* all-amorphous HfO₂-on-InGaZn₄O₇ stack, O vacancy with added N (charge +1; 0.2 Å into the amorphous HfO2 from the interface; nearest its centre are N at 0.0 Å, O at 1.5 Å and Ga at 1.9 Å) in a stack: PBEsol on HSE06 geometries (remark: atoms' shifts narrowly missed their lab check; one small model of the interface) mean initial-state O 1s core-level shift (CLS) in binding energy due to the defect for 2 atoms at 3.0 Å from its centre 0.14 eV, initial-state O 1s XPS shift produced by the defect at a single atomic site 3.1 Å from its center 0.10 eV, defect-induced ΔE_B(O 1s) (initial state, averaged over 2 atoms 3.2 Å from the defect center, lower of 2 distinct values there) 0.17 eV, defect-induced ΔE_B(O 1s) (initial state, one atom 3.2 Å from the defect center, higher of 2 distinct values there) 0.41 eV, initial-state O 1s XPS shift produced by the defect at a single atomic site 3.3 Å from its center -0.10 eV, initial-state Hf 4f XPS shift produced by the defect at a single atomic site 3.4 Å from its center 0.30 eV
* SiO₂ layer on the 4H-SiC(112̄0) surface, C vacancy (charge +1; spin moment 1 μB; 2.2 Å into the 4H-SiC from the interface; nearest its centre are O at 0.3 Å, Si at 1.9 Å and Si at 1.9 Å) in a stack: PBEsol on HSE06 geometries (remark: atoms' shifts narrowly missed their lab check; one small model of the interface; atoms move off their sites) initial-state O 1s XPS shift produced by the defect at a single atomic site 0.3 Å from its center 2.56 eV, mean initial-state Si 2p core-level shift (CLS) in binding energy due to the defect for 2 atoms at 1.9 Å from its centre 1.30 eV, initial-state Si 2p XPS shift produced by the defect at a single atomic site 2.0 Å from its center 1.20 eV, initial-state Si 2p XPS shift produced by the defect at a single atomic site 2.6 Å from its center 0.32 eV, initial-state C 1s XPS shift produced by the defect at a single atomic site 2.8 Å from its center -1.00 eV, initial-state C 1s XPS shift produced by the defect at a single atomic site 2.9 Å from its center 0.73 eV
* orthorhombic Hf₀.₅Zr₀.₅O₂(100) film on an amorphous SiO₂ substrate, O vacancy with added Cl (charge +3; 0.5 Å into the amorphous SiO2 from the interface; nearest its centre are Cl at 0.0 Å, O at 1.7 Å and O at 2.4 Å) in a stack: PBEsol on HSE06 geometries (remark: atoms' shifts narrowly missed their lab check; one small model of the interface; the alloy is an ordered stand-in) initial-state O 1s BE shift due to the defect for the atom with the 3rd highest of 4 distinct values 3.5 Å from its center 0.69 eV, defect-induced initial-state O 1s binding-energy shift for one atom 3.5 Å from the defect center (2nd highest value among 4 site types at that distance) 0.86 eV, initial-state ΔBE(O 1s) due to the defect (single atom, highest ΔBE of 4 site types 3.5 Å from defect center) 1.11 eV
* HfO₂ on SiO₂/Si(001), Si on Hf's site (charge 0; 1.9 Å into the amorphous HfO2 from the SiO2/HfO2 interface nearest the channel's lower face; nearest its centre are Si at 0.0 Å, O at 1.6 Å and O at 1.6 Å) in a stack: PBEsol on HSE06 geometries (remark: atoms' shifts narrowly missed their lab check; one small model of the interface; includes a wider rearrangement of the stack) defect-induced ΔE_B(O 1s) (initial state, one atom 1.6 Å from the defect center, lower of 2 distinct values there) 0.04 eV, defect-induced ΔE_B(O 1s) (initial state, one atom 1.6 Å from the defect center, higher of 2 distinct values there) 0.10 eV, defect-induced ΔE_B(O 1s) (initial state, one atom 1.7 Å from the defect center, lower of 2 distinct values there) 0.45 eV, defect-induced ΔE_B(O 1s) (initial state, one atom 1.7 Å from the defect center, higher of 2 distinct values there) 0.93 eV, initial-state Si 2p XPS shift produced by the defect at a single atomic site 3.0 Å from its center 0.67 eV, initial-state Hf 4f XPS shift produced by the defect at a single atomic site 3.2 Å from its center -0.03 eV
* all-amorphous HfO₂-on-InGa₃Zn₂O₈ stack, Ga vacancy with added 2 H (charge +2; spin moment 1 μB; 2.3 Å into the amorphous InGa3Zn2O8 from the interface; nearest its centre are In at 1.5 Å, O at 1.7 Å and O at 1.9 Å) in a stack: PBEsol on HSE06 geometries (remark: atoms' shifts narrowly missed their lab check; one small model of the interface; includes a wider rearrangement of the stack; an unsure alignment; atoms move off their sites; the passivant doesn't stay bonded at the defect) defect-induced ΔE_B(O 1s) (initial state, one atom 4.3 Å from the defect center, lower of 2 distinct values there) 0.09 eV, defect-induced ΔE_B(O 1s) (initial state, one atom 4.3 Å from the defect center, higher of 2 distinct values there) 0.41 eV, initial-state Zn 2p XPS shift produced by the defect at a single atomic site 4.4 Å from its center -0.23 eV, initial-state O 1s XPS shift produced by the defect at a single atomic site 4.8 Å from its center 0.00 eV, initial-state O 1s XPS shift produced by the defect at a single atomic site 5.0 Å from its center -0.56 eV, initial-state Zn 2p XPS shift produced by the defect at a single atomic site 5.0 Å from its center 0.15 eV
* Si4O5N2 on Si(001), O vacancy with added H (charge +1; 0.1 Å into the Si from the interface; nearest its centre are Si at 0.9 Å, H at 1.0 Å and Si at 2.1 Å) in a stack: PBEsol on HSE06 geometries (remark: atoms' shifts narrowly missed their lab check; one small model of the interface) initial-state O 1s XPS shift produced by the defect at a single atomic site 4.0 Å from its center 0.42 eV, defect-induced ΔE_B(Si 2p) (initial state, one atom 4.2 Å from the defect center, lower of 2 distinct values there) 0.43 eV, defect-induced ΔE_B(Si 2p) (initial state, one atom 4.2 Å from the defect center, higher of 2 distinct values there) 0.50 eV, mean initial-state Si 2p core-level shift (CLS) in binding energy due to the defect for 2 atoms at 4.4 Å from its centre 0.43 eV, initial-state O 1s XPS shift produced by the defect at a single atomic site 4.5 Å from its center 0.25 eV
* all-amorphous ZrO₂-on-Al₂O₃ stack, interstitial H (charge +1; 5.1 Å into the amorphous ZrO2 from the interface; nearest its centre are H at 0.0 Å, O at 1.0 Å and O at 2.0 Å) in a stack: PBEsol on HSE06 geometries (remark: atoms' shifts narrowly missed their lab check; one small model of the interface; includes a wider rearrangement of the stack) initial-state O 1s XPS shift produced by the defect at a single atomic site 1.0 Å from its center 0.75 eV, initial-state O 1s XPS shift produced by the defect at a single atomic site 2.0 Å from its center 0.10 eV, initial-state O 1s XPS shift produced by the defect at a single atomic site 2.2 Å from its center 0.08 eV, initial-state Zr 3d XPS shift produced by the defect at a single atomic site 2.5 Å from its center 0.20 eV, initial-state Zr 3d XPS shift produced by the defect at a single atomic site 2.6 Å from its center 0.20 eV, initial-state O 1s XPS shift produced by the defect at a single atomic site 2.7 Å from its center 0.15 eV
* all-amorphous Al₂O₃-on-InGaZn₄O₇ stack, O vacancy with added N (charge +1; 5.3 Å into the amorphous Al2O3 from the interface; nearest its centre are N at 0.0 Å, O at 1.5 Å and Al at 1.9 Å) in a stack: PBEsol on HSE06 geometries (remark: atoms' shifts narrowly missed their lab check; one small model of the interface) defect-induced ΔE_B(O 1s) (initial state, one atom 3.1 Å from the defect center, higher of 2 distinct values there) 0.47 eV, initial-state O 1s XPS shift produced by the defect at a single atomic site 3.2 Å from its center 0.22 eV, initial-state Al 2p XPS shift produced by the defect at a single atomic site 3.2 Å from its center 0.36 eV